Crystal  Case  Method  Remark  Binding energy (positive if bound) relative to interstitial F 5.1 Å into the Al0.25Ga0.75N (Fermi level at mid-gap of Al0.25Ga0.75N) [eV]  Binding energy (positive if bound) relative to interstitial F 5.1 Å into the Al0.25Ga0.75N (Fermi level at the CBM of Al0.25Ga0.75N) [eV]
an N dangling bond (backed by three Al) with added F near the interface of Al2O3 on Al0.25Ga0.75N(0001)  1.3 Å into the Al0.25Ga0.75N from interface 2, the N face, (000-1), of Al0.25Ga0.75N against Al2O3  DFT-HSE06  one site in one model; the site was built around H, so may be tight; a lower structure may be missing; the passivant doesn't stay bonded at the defect; the defect moves or rebonds away from this site; not checked against measurements  1.75  1.64